DFT results

crystal	space group	functional	lightness in the CIE L*a*b* color space	a*	b* coordinate in CIELAB colour space	C* value in CIELAB color space
Sr3Ag2In4	C2/m	DFT (r2SCAN)	83	-3	11	12
hexagonal AgNiSr2P2	P-6m2	DFT (r2SCAN)	64	-1	1	2
La2Rh3Ga	R-3m	DFT (r2SCAN)	79	2	4	5
tetragonal VBaP	P4/nmm	r2SCAN+rVV10	67	3	6	6
orthorhombic ZnAu3Cu2	Cmmm	DFT (r2SCAN)	89	4	21	21
rhombohedral Pd6La2SiB	R-3m	DFT (r2SCAN)	75	-2	6	6
rhombohedral ZnAu4Mg2Ca	R-3m	DFT (r2SCAN)	85	2	-2	3
tetragonal Sn2InSr2	P4/mnc	DFT (r2SCAN)	76	2	-1	2